monoclinic YbNbO4 by DFT-PBE => net spin moment 0.17 Bohr magnetons per atom
orthorhombic TeO2 (No. 52) by r²SCAN+D4 => net spin moment 0.00 Bohr magnetons per atom
Zn4ThN4 (P-3m1) by hybrid DFT (HSE06) => net spin moment 0.00 Bohr magnetons per atom
triclinic Sr2BiCoO6 (No. 2) by DFT (r2SCAN) => net spin moment 0.00 Bohr magnetons per atom
tetragonal Rb3NbSe4 (No. 114) by DFT-PBE => net spin moment 0.00 Bohr magnetons per atom
triclinic Y6PdI10 (No. 2) by r²SCAN+rVV10 => net spin moment 0.00 Bohr magnetons per atom
WReCo3Ni3 (P-6m2) by DFT (r2SCAN) => net spin moment 0.00 Bohr magnetons per atom
rhombohedral HfWC2 (No. 166) by DFT (r2SCAN) => net spin moment 0.00 Bohr magnetons per atom